Calculated properties

N substituting for O in a TiN(001)/monoclinic HfO2(010)/TiN(001) stack, 7.0 Å from the electrode's outer plane at interface 1, in the monoclinic HfO2, at a site bonded to 3 Hf, 9.4×10¹³ per cm² / r2SCAN (remark: one site in one model) / defect charge state in electronic equilibrium with the electrode -1 e / change in the electrode's Bader electron count caused by the defect -0.51 / Q_Bader(N) -1.75 e / nearest-neighbour distance of the N atom (N–Hf) 2.08 angstrom
Ti on Zr's site in a stack of monoclinic ZrO2(010) between TiN(001) electrodes with 5.5 more O per nm², 10.7 Å from the electrode's outer plane at interface 1, in the monoclinic ZrO2, at a site bonded to 7 O, 9.2×10¹³ per cm² / HSE06 (remark: one site in one model) / defect charge state in electronic equilibrium with the electrode 0.00 e / change in the electrode's Bader electron count caused by the defect -0.02 / nearest-neighbour distance of the Ti atom (Ti–O) 1.84 angstrom / Q_Bader(Ti) 2.43 e
an O vacancy in a stack of amorphous SiO2 between Ru(0001) electrodes with 1.1 more O per nm², 6.0 Å from the electrode's outer plane at interface 1, in the amorphous SiO2, at a site bonded to 2 Si, 10.5×10¹³ per cm² / LAK (remark: one site in one model) / defect charge state in electronic equilibrium with the electrode 0.00 e
interstitial H in a stack of monoclinic HfO2(010) between Mo(110) electrodes with 5.6 more O per nm², 7.8 Å from the electrode's outer plane at interface 1, in the monoclinic HfO2, 9.4×10¹³ per cm² / r2SCAN (remark: one site in one model; another charge is nearly as low) / defect charge state in electronic equilibrium with the electrode -1 e / change in the electrode's Bader electron count caused by the defect -0.36 / Q_Bader(H) -0.53 e / nearest-neighbour distance of the H atom (H–Hf) 1.97 angstrom
an O vacancy in a stack of monoclinic HfO2(010) between Pt(111) electrodes, 7.1 Å from the electrode's outer plane at interface 1, in the monoclinic HfO2, at a site bonded to 3 Hf, 9.4×10¹³ per cm² / LAK (remark: one site in one model; includes a false magnetism of the electrode) / defect charge state in electronic equilibrium with the electrode 2 e / change in the electrode's Bader electron count caused by the defect 0.86
O interstitial in a metal–insulator–metal stack of amorphous Al2O3 with Mo(110) electrodes, 8.8 Å from the electrode's outer plane at interface 1, in the amorphous Al2O3, 8.9×10¹³ per cm² / HSE06 (remark: one site in one model; includes another atom's leaving its site) / defect charge state in electronic equilibrium with the electrode -2 e / change in the electrode's Bader electron count caused by the defect -0.75 / nearest-neighbour distance of the O atom (O–Al) 1.73 angstrom / Q_Bader(O) -1.72 e
interstitial H in a stack of amorphous SiO2 between Mo(110) electrodes with 1.8 more O per nm², 7.1 Å from the electrode's outer plane at interface 1, in the amorphous SiO2, 8.9×10¹³ per cm² / HSE06 (remark: one site in one model; another charge is nearly as low) / defect charge state in electronic equilibrium with the electrode 0.00 e / change in the electrode's Bader electron count caused by the defect 0.00 / nearest-neighbour distance of the H atom (H–O) 0.970 angstrom / Q_Bader(H) 0.65 e
La substituting for Zr in an orthorhombic Hf0.5Zr0.5O2 capacitor with W(001) electrodes, 8.1 Å from the electrode's outer plane at interface 2, in the orthorhombic Hf0.5Zr0.5O2, at a site bonded to 7 O, 7.5×10¹³ per cm² / r2SCAN (remark: one site in one model) / defect charge state in electronic equilibrium with the electrode -1 e / change in the electrode's Bader electron count caused by the defect -0.25 / Q_Bader(La) 2.16 e / nearest-neighbour distance of the La atom (La–O) 2.23 angstrom
interstitial H in a metal/insulator/metal stack of amorphous HfO2 between W(110) electrodes, with 6.2 more O per nm², 7.9 Å from the electrode's outer plane at interface 1, in the amorphous HfO2, 8.8×10¹³ per cm² / r2SCAN (remark: one site in one model) / defect charge state in electronic equilibrium with the electrode -1 e / change in the electrode's Bader electron count caused by the defect -0.38 / Q_Bader(H) -0.54 e / nearest-neighbour distance of the H atom (H–Hf) 1.95 angstrom
H interstitial in a metal–insulator–metal stack of amorphous SiO2 with Pt(111) electrodes, 10.4 Å from the electrode's outer plane at interface 1, in the amorphous SiO2, 9.9×10¹³ per cm² / r2SCAN (remark: one site in one model) / defect charge state in electronic equilibrium with the electrode 1 e / change in the electrode's Bader electron count caused by the defect 0.58 / Q_Bader(H) 0.66 e / nearest-neighbour distance of the H atom (H–O) 0.970 angstrom
V_O in Pt(111)/a-ZrO2/Pt(111), 9.6 Å from the electrode's outer plane at interface 1, in the amorphous ZrO2, at a site bonded to 4 Zr, 9.9×10¹³ per cm² / r2SCAN (remark: one site in one model) / defect charge state in electronic equilibrium with the electrode 2 e / change in the electrode's Bader electron count caused by the defect 0.77 / nearest Zr-Zr distance spanning the vacancy 3.65 angstrom
an O vacancy in a stack of amorphous SiO2 between TiN(001) electrodes with 1.7 more O per nm², 5.8 Å from the electrode's outer plane at interface 1, in the amorphous SiO2, at a site bonded to 2 Si, 8.6×10¹³ per cm² / LAK (remark: one site in one model) / defect charge state in electronic equilibrium with the electrode 0.00 e / change in the electrode's Bader electron count caused by the defect 0.01
interstitial O in a stack with an a-SiO2 dielectric, TaN(001) top and bottom electrodes and 4.0 extra O per nm², 8.3 Å from the electrode's outer plane at interface 1, in the amorphous SiO2, 8.0×10¹³ per cm² / r2SCAN (remark: one site in one model; the defect moves or rebonds away from this site) / defect charge state in electronic equilibrium with the electrode -2 e / change in the electrode's Bader electron count caused by the defect -0.69 / Q_Bader(O) -1.67 e / nearest-neighbour distance of the O atom (O–Si) 1.62 angstrom
single missing O atom in a stack of amorphous Al2O3 between two TiN(001) electrodes with 5.2 further O atoms per nm², 7.7 Å from the electrode's outer plane at interface 2, in the amorphous Al2O3, at a site bonded to 4 Al, 8.6×10¹³ per cm² / LAK (remark: one site in one model; only metastable here) / defect charge state in electronic equilibrium with the electrode 2 e / change in the electrode's Bader electron count caused by the defect 0.74
N replacing O in the TaN(001) / a-HfO2 / TaN(001) stack with 4.8 O atoms per nm² in excess, 9.0 Å from the electrode's outer plane at interface 1, in the amorphous HfO2, at a site bonded to 3 Hf, 8.0×10¹³ per cm² / HSE06 (remark: one site in one model) / defect charge state in electronic equilibrium with the electrode -1 e / change in the electrode's Bader electron count caused by the defect -0.44 / nearest-neighbour distance of the N atom (N–Hf) 2 angstrom / Q_Bader(N) -1.74 e
N on O's site in a stack of monoclinic HfO2(001) between Ti3AlC(001) electrodes, 8.7 Å from the electrode's outer plane at interface 1, in the monoclinic HfO2, at a site bonded to 3 Hf, 7.5×10¹³ per cm² / LAK (remark: one site in one model) / defect charge state in electronic equilibrium with the electrode -1 e / change in the electrode's Bader electron count caused by the defect -0.17 / Q_Bader(N) -1.73 e
an O vacancy in a stack of amorphous SiO2 between W(110) electrodes with 1.8 more O per nm², 9.8 Å from the electrode's outer plane at interface 2, in the amorphous SiO2, at a site bonded to 2 Si, 8.8×10¹³ per cm² / HSE06 (remark: one site in one model) / defect charge state in electronic equilibrium with the electrode 0.00 e / change in the electrode's Bader electron count caused by the defect 0.01 / nearest Si-Si distance spanning the vacancy 2.35 angstrom
V_O in Ru(0001)/a-Al2O3/Ru(0001), 5.5 Å from the electrode's outer plane at interface 2, in the amorphous Al2O3, at a site bonded to 3 Al, 10.5×10¹³ per cm² / r2SCAN (remark: one site in one model; the charge is unsure) / defect charge state in electronic equilibrium with the electrode 2 e
an O vacancy in a stack of amorphous Ta2O5 between TiN(001) electrodes, 9.0 Å from the electrode's outer plane at interface 1, in the amorphous Ta2O5, at a site bonded to 3 Ta, 8.6×10¹³ per cm² / LAK (remark: one site in one model; only metastable here; the oxide holds a little charge at the Fermi level) / defect charge state in electronic equilibrium with the electrode 0.00 e